formula	case	functional	remark	result
α-cristobalite SiO2(101) with 4.9 F per nm²	etch step (*O)SiF3 + HF(g) → *OH + SiF4(g) (HF breaking the last Si-O back bond; once the site has reacted with 2 HF), 1.63 nm² cell	r²SCAN+rVV10	-	highest occupied energy level of the slab relative to vacuum after the reaction step and removal of any gaseous product -9.11 eV; lowest unoccupied energy level of the slab relative to vacuum after the reaction step and removal of any gaseous product -2.33 eV; dipole moment change Δμ_z per cell (z pointing out of the surface, after minus before the step, any volatile product removed) -0.04 e Å
β-Si₃N₄(0001) surface with 6.0 NH₂ groups and 6.0 NH groups per nm²	etch step (*N)2(*NH)Si(CF3) + HCl(g) → (*N)2(*NH)SiCl + CHF3(g) (HCl replacing CF3), computational cell spanning 1.50 nm² in the surface plane	r²SCAN+rVV10	-	vacuum-aligned HOMO level of the starting slab -4.63 eV; E_LUMO − E_vac of the slab before reaction -0.63 eV; change in the slab's outward dipole per simulation cell on going from the unreacted surface to the saddle point -0.59 e Å
initially bare Ge(100), with buckled dimers (p(2×2)), after adsorbing 0.8 HCl per nm²	1.28 nm² cell	HSE06//r²SCAN+rVV10	r2SCAN+rVV10 missed its lab check on level shifts	highest occupied state of the slab relative to the vacuum level -5.41 eV; lowest unoccupied state of the slab, referenced to the vacuum level -4.56 eV
bare AlN(101̄0) slab	etch step NF3(g) → 3 F (each on 1 Al) + N (on 1 Al and 1 N) (NF3 breaking its N-F bond), computational cell spanning 0.93 nm² in the surface plane	r²SCAN+rVV10	-	vacuum-aligned HOMO level of the starting slab -5.85 eV; E_LUMO − E_vac of the slab before reaction -2.73 eV; outward dipole moment of the cell with the products adsorbed, relative to the unreacted surface -0.68 e Å
otherwise passivated Si(001)-(2×1):Cl surface	reaction SiF4(g) → SiF3* + F* (dissociative adsorption) at the two atoms of one dimer (bare Si and bare Si), calculated in a cell of 2.36 square nanometers	r²SCAN+rVV10	its k-points omit Γ, so the gap may be too wide	vacuum-referenced highest occupied level of the unreacted slab -6.06 eV; vacuum-referenced LUMO level of the slab prior to the reaction -4.90 eV
amorphous HfO₂ with 1.7 Cl per nm² put in place of OH, relative to a starting surface with 6.7 OH per nm²	simulation cell with a 1.20 nm² cross-section parallel to the surface	r²SCAN+rVV10	a rebuilt layer, which a real surface needn't reach; one patch of a glass that a learned potential made	highest occupied state of the slab relative to the vacuum level -6.37 eV; lowest unoccupied state of the slab, referenced to the vacuum level -2.01 eV
fluorinated α-Al₂O₃(0001) surface bearing 15.3 bridging F/nm², after 1.5 O/nm² were each substituted by 2 F	simulation cell with a 1.37 nm² cross-section parallel to the surface	r²SCAN+rVV10	a rebuilt layer, which a real surface needn't reach	highest occupied state of the slab relative to the vacuum level -9.22 eV; lowest unoccupied state of the slab, referenced to the vacuum level -2.59 eV